crystal; space group; case; theory; remark; result
InGeTe; R-3m; -; MACE-MPA-0+D3(BJ) (machine-learned potential); -; "stiffness matrix element C44 9.98 GPa; Hill-averaged Poisson ratio 0.279"
GeSb2Te4; R3m; Pd substituting for Ge, 1 in 7; TASK; doubtful: the moment doesn't fit the electron count, so bands are partly filled on this k-mesh; "total spin moment ms of the cell 1.75 μ_B; maximum spin magnetic moment on a single atom 0.443 μ_B"
Pt7Cu5; Pmm2; neutral Cu vacancy (next to 6 Cu and 6 Pt), 36-atom cell, Cu-rich; PET-OMat-S (machine-learned potential); -; defect formation enthalpy ΔHf 1.13 eV
NiMo4Ta5; P4/mmm; (1 1 0) slab, 4.5 Å film; DFT-PBEsol; -; density of states within about 0.2 eV of the Fermi energy 1.105 states/eV per atom
Au2Pd3Cr; C2/m; -; DFT-PBEsol; not the ground state; "density of states within about 0.4 eV of the Fermi energy 0.818 states/eV per atom; spin polarization ratio near the Fermi energy 50.24 %; maximum spin magnetic moment on a single atom 2.829 μ_B"
K2NaBP2; C2/m; Rb substituting for K (6-fold site), 1 in 12; DFT-PBEsol; -; "calculated widest band gap in the vicinity of the Fermi level 1.789 eV; calculated energy of the lowest unoccupied state relative to the highest occupied state 1.789 eV"
W2Nb2O11; R-3m; -; HSE06+D3; -; calculated minimum direct energy gap 3.758 eV
BiZr; P4/nmm; (1 1 0) slab, 11.2 Å film; rMS-RPBEl; -; calculated band gap 0.00 eV